Calculated properties

Task: estimate the hybrid DFT (HSE06) result for a lutetium-for-hafnium substitution complexed with a lutetium-for-hafnium substitution (Lu_Hf–Lu_Hf) in monoclinic HfO₂ (P2₁/c) (charge -1, spin 1/2, about C1 symmetry, nucleus: O with 1 Hf at 2.10 Å and 2 Lu at 2.23 to 2.30 Å, with the most spin) (remark: this charge is never the stable one).
Answer: ¹⁷O principal hyperfine coupling constant (smallest in magnitude) 79.8 MHz, ¹⁷O principal hyperfine coupling constant (middle by magnitude) 79.9 MHz, oxygen-17 hyperfine interaction tensor eigenvalue farthest from zero -287 MHz and core contribution to the ¹⁷O Fermi contact term 103 MHz

Task: estimate the hybrid DFT (HSE06) result for a fluorine-for-oxygen substitution complexed with a tungsten-for-hafnium substitution (F_O–W_Hf) in HfZrO₄ (Pc) (polar orthorhombic phase, Hf and Zr in alternate (001) planes, charge -1, spin 1, on the O site with 2 Hf and 1 Zr at a mean 2.11 Å, about C1 symmetry, nucleus: O with 2 Zr at 1.99 to 2.10 Å and 1 W at 2.06 Å, 2.06 Å from the atom with the most spin).
Answer: ¹⁷O principal hyperfine coupling constant (smallest in magnitude) -1.24 MHz, ¹⁷O principal hyperfine coupling constant (middle by magnitude) 5.03 MHz, oxygen-17 hyperfine interaction tensor eigenvalue farthest from zero -7.61 MHz and core contribution to the ¹⁷O Fermi contact term 2.86 MHz

Task: estimate the hybrid DFT (HSE06) result for Ru on Zr's site in monoclinic ZrO2 (P21/c) (charge -1, spin 1/2, about C1 symmetry, nucleus: O with 1 Ru at 1.99 Å and 2 Zr at 2.02 to 2.14 Å, 1.99 Å from the atom with the most spin).
Answer: ¹⁷O principal hyperfine coupling constant (smallest in magnitude) 4.51 MHz, ¹⁷O principal hyperfine coupling constant (middle by magnitude) 7.91 MHz, oxygen-17 hyperfine interaction tensor eigenvalue farthest from zero -12.9 MHz and core contribution to the ¹⁷O Fermi contact term 3.23 MHz

Task: estimate the hybrid DFT (HSE06) result for Ca on Ga's site next to Fe on Ga's site in beta-Ga2O3 (C2/m) (charge +1, spin 3/2, on the Ga site with 6 O at a mean 2.00 Å and the Ga site with 6 O at a mean 2.00 Å, about C1 symmetry, nucleus: O with 1 Fe at 1.91 Å and 3 Ga at 1.91 to 2.25 Å, 1.91 Å from the atom with the most spin) (remark: the ground state is unsure).
Answer: ¹⁷O principal hyperfine coupling constant (smallest in magnitude) -6.84 MHz, ¹⁷O principal hyperfine coupling constant (middle by magnitude) -8.25 MHz, oxygen-17 hyperfine interaction tensor eigenvalue farthest from zero 9.67 MHz and core contribution to the ¹⁷O Fermi contact term -4.23 MHz

Q: What does hybrid DFT (HSE06) give for an aluminum-for-magnesium substitution complexed with a magnesium monovacancy (Al_Mg–V_Mg) in MgO (charge 0, spin 1/2, about Cs symmetry, nucleus: O with 5 Mg at 2.14 to 2.22 Å, with the most spin) (remark: HSE06, which gave the structure, may spread the hole too far; its structure isn't quite that of the measured centre)?
A: The ¹⁷O principal hyperfine coupling constant (smallest in magnitude) is 68.9 MHz, the ¹⁷O principal hyperfine coupling constant (middle by magnitude) is 68.9 MHz, the oxygen-17 hyperfine interaction tensor eigenvalue farthest from zero is -280 MHz and the core contribution to the ¹⁷O Fermi contact term is 97.6 MHz.

Task: estimate the hybrid DFT (HSE06) result for F on O's site next to Hf on Al's site in alpha-Al2O3 (R-3c) (charge +1, spin 1/2, about C1 symmetry, nucleus: O with 4 Al at 1.88 to 2.04 Å, 3.03 Å from the atom with the most spin).
Answer: ¹⁷O principal hyperfine coupling constant (smallest in magnitude) -28.8 MHz, ¹⁷O principal hyperfine coupling constant (middle by magnitude) -29.0 MHz, oxygen-17 hyperfine interaction tensor eigenvalue farthest from zero -37.5 MHz and core contribution to the ¹⁷O Fermi contact term 1.56 MHz

Q: What does hybrid DFT (HSE06) give for a lanthanum-for-hafnium substitution complexed with an oxygen monovacancy (La_Hf–V_O) in HfSiO₄ (I4₁/amd) (charge +2, spin 1/2, about C1 symmetry, nucleus: O with 1 Si at 1.60 Å, 1 Hf at 2.13 Å and 1 La at 2.43 Å, 2.41 Å from the atom with the most spin) (remark: the defect's images may have set the spin's place)?
A: The ¹⁷O principal hyperfine coupling constant (smallest in magnitude) is 10.6 MHz, the ¹⁷O principal hyperfine coupling constant (middle by magnitude) is 10.8 MHz, the oxygen-17 hyperfine interaction tensor eigenvalue farthest from zero is -38.2 MHz and the core contribution to the ¹⁷O Fermi contact term is 13.7 MHz.